Computed values

At the TASK level, a regular Sn-Al bond with added F near the interface of amorphous Al2O3 on SnO(001) (SnO side of interface 1, d = 0.7 Å) (remark: one site in one model; shallow levels aren't counted; the passivant doesn't stay bonded at the defect) shows a lowest-energy charge state over the entire SnO bandgap of -1 e.